Cl8PaRbTl2 in P2/m by r2SCAN+rVV10 → formation energy from the elements -1.9 eV atom⁻¹
BaCl6Sn2 in C2/m by DFT-HSE06 → calculated monolayer band gap 4.59 eV
GeO6Se2 in P21/c, H interstitial by DFT-HSE06 → (+/0) CTL above the VBM 3.25 eV, (+/0) CTL below the CBM 2.57 eV, (0/-) CTL above the VBM 4.24 eV, (0/-) CTL below the CBM 1.59 eV
α-Ga4GeO8 in C2/m, Sb on Ge's site by DFT-HSE06 (remark: further charges may be stable) → (+/0) CTL above the VBM 4.24 eV, (+/0) CTL below the CBM 0.04 eV
Mg2SnGeP4 in I-4, Mg vacancy, site 2a at 0 0 0 by r2SCAN with HSE06 band edges → (2+/+) CTL above the VBM 0.70 eV, (2+/+) CTL below the CBM 1.58 eV, (-/2-) CTL above the VBM 0.99 eV, (-/2-) CTL below the CBM 1.28 eV
wurtzite OZn in P63mc, N-F pair (N(O)–F(O)) by PBE0 (remark: F_O–N_O(+5) has rearranged away from the named sites; F_O–N_O(+5) may not be converged) → (5+/+) CTL above the VBM 0.38 eV
GeO6Si2 in C2/c, Al substituting for Si by r2SCAN with HSE06 band edges (remark: further charges may be stable) → 0–0 transition energy for electron capture starting from charge state 0 4.20 eV, Franck–Condon relaxation energy on electron trapping by the 0 charge state 1.37 eV, mean phonon energy ħω for electron capture at q = 0 73 meV, Huang–Rhys factor (lower bound) for electron capture in the 0 charge state 18.7, classical activation energy for non-radiative electron capture by a centre of charge 0 1.47 eV, emission maximum assuming radiative electron capture by a center of charge 0 2.83 eV
AgCaS3Sc in P21/m, missing S atom, at (0.69, 0.25, 0.96) on a 2e lattice site by r2SCAN with HSE06 band edges (remark: further charges may be stable; From another starting structure this defect rearranged the whole cell, so a lower form exists, its energies are upper limits, and its levels may be wrong) → (2+/0) CTL above the VBM 0.23 eV, (2+/0) CTL below the CBM 1.32 eV
rutile SnO2 in P42/mnm, Ga on Sn's site next to In on Sn's site by PBE0 → association energy (Ga(Sn) (q = 0) + In(Sn) (q = -1) ⇌ (Ga(Sn)–In(Sn)) (q = -1), positive if bound) 0.33 eV, association energy (Ga(Sn) (q = -1) + In(Sn) (q = -1) ⇌ (Ga(Sn)–In(Sn)) (q = -2), positive if bound) -0.35 eV
c-In2O3, missing In atom, Wyckoff 24d, x = 0.28, y = 0, z = 0.25 by r2SCAN with HSE06 band edges (remark: further charges may be stable) → no. of unpaired electrons for defect charge +3 0.00, no. of unpaired electrons for defect charge +2 1, no. of unpaired electrons for defect charge +1 0.00, no. of unpaired electrons for defect charge 0 1, no. of unpaired electrons for defect charge -1 0.00, no. of unpaired electrons for defect charge -2 1
AgInMg2Se4 in I-42m, Fe substituting for Mg by r2SCAN+rVV10 with HSE06 band edges → PL FWHM (300 K, electron capture, initial charge +1) 0.25 eV
Cl10K4ORu2(103) surface in I4/mmm, terminated by half a layer of KO over 2 Cl, from the bulk band edges by DFT-HSE06 → EA 5.1 eV
S9Sb8Se3 in P-1, Te substituting for Sb, crystallographic site 2i, (x, y, z) = (0.05, 0.47, 0.35) by r2SCAN+rVV10 with HSE06 band edges → 0–0 transition energy for electron capture starting from charge state 0 1.11 eV, Franck–Condon relaxation energy on electron trapping by the 0 charge state 0.89 eV, mean phonon energy ħω for electron capture at q = 0 15 meV, Huang–Rhys factor (lower bound) for electron capture in the 0 charge state 60.7, classical activation energy for non-radiative electron capture by a centre of charge 0 0.01 eV
Sc6SiS5 in C2/m, (10-1) surface, ending in Sc6SiS5 over Sc6SiS5 by DFT-r2SCAN → displacement of surface sulfur atoms away from the middle of the slab 0.08 Å, displacement of surface silicon atoms away from the middle of the slab 0.25 Å
InS3Sb in Pnma, Sb-on-In antisite by DD-RSH-CAM (remark: further charges may be stable) → (2+/0) CTL above the VBM 1.08 eV, (2+/0) CTL below the CBM 1.15 eV
NSr6Zn in C2/m by r2SCAN+rVV10 → calculated energy band gap 0.0 eV
TiFeSb in F-43m, (110) surface, ending in TiFeSb over TiFeSb by DFT-r2SCAN → azimuthally averaged tensile surface stress 0.9 N/m
Ni4ScSn(100) surface in F-43m, terminated by half a layer of Sc over 2 Ni by DFT-r2SCAN → WF 3.7 eV
cubic BaF2 in Fm-3m, Ba vacancy by r2SCAN with HSE06 band edges (remark: further charges may be stable) → PL FWHM (300 K, electron capture, initial charge -1) 1.05 eV
delafossite AgO2Rh(10-11) surface, terminated by half a layer of Ag over O by DFT-r2SCAN → WF 5.4 eV
CuNiSb2(0001) surface in P-3m1, terminated by half a layer of Cu over Sb by DFT-r2SCAN → surface energy 0.8 J/m²
diamond-cubic Ge in Fd-3m, Sb on Ge's site next to interstitial F by DFT-HSE06 (remark: shallow levels aren't counted) → sole stable charge state q 0 e
double perovskite La2O6TiZn by r2SCAN with HSE06 band edges → p-type Fermi-level pinning energy relative to the valence band maximum 1.62 eV, n-type pinning energy below the conduction band minimum 1.17 eV
Cs2I5Li3(001) surface in C2/m, terminated by half a layer of Li over I by r2SCAN+rVV10 → azimuthally averaged tensile surface stress -0.1 N/m